r2SCAN + spin-orbit coupling predicts that holes in the valence band of Ca$_{3}$MgSe$_{4}$ (#123) has a thermopower at 900 K for a doping level of 1e+18 cm⁻³ of 639 μV K⁻¹, a thermopower at 900 K for a doping level of 1e+19 cm⁻³ of 441 μV K⁻¹, a thermopower at 900 K for a doping level of 1e+20 cm⁻³ of 248 μV K⁻¹ and a thermopower at 900 K for a doping level of 1e+21 cm⁻³ of 95 μV K⁻¹.

r2SCAN meta-GGA gives defect chalcopyrite cadmium aluminum sulfide (at a temperature of 600 K) a phononic part of the thermal conductivity of 3.1 W/mK, a phonon thermal conductivity of the isotopically pure crystal of 3.1 W/mK, a lattice thermal conductivity at a grain size of 100 nm of 1.8 W/mK, a phonon thermal diffusivity of 1.8 mm²/s, a volumetric specific heat at constant volume of 1.75 MJ/(m³ K) and a specific-heat-weighted anharmonic phonon linewidth in percent of frequency of 2.6.

r2SCAN + spin-orbit coupling predicts that electron carriers in LaYCu$_{2}$O$_{2}$Te$_{2}$ (#99) has a thermopower at 600 K for a doping level of 1e+18 cm⁻³ of -636 μV K⁻¹, a thermopower at 600 K for a doping level of 1e+19 cm⁻³ of -438 μV K⁻¹, a thermopower at 600 K for a doping level of 1e+20 cm⁻³ of -243 μV K⁻¹ and a thermopower at 600 K for a doping level of 1e+21 cm⁻³ of -84 μV K⁻¹.

r2SCAN+U predicts that MnSc$_{2}$TeO$_{8}$ (#65) (at a temperature of 600 K) has a cutoff frequency for 50% of the phonon heat transport in 100 nm grains of 121 cm⁻¹ and a cutoff frequency for 90% of the phonon heat transport in 100 nm grains of 366 cm⁻¹.